{"compound": "Ru(10-15) with adsorbed CCN", "method": "optB88-vdW//rev-vdW-DF2", "remark": "the same calculation in rev-vdW-DF2 missed its lab check", "formation energy taking CH4(g), NH3(g) and H2(g) as reference states [eV]": 2.62}
{"compound": "CH3CCHCCH adsorbed on Mo(321)", "method": "rev-vdW-DF2", "remark": "this method missed its lab check", "formation energy relative to CH4(g) and H2(g) [eV]": 2.85}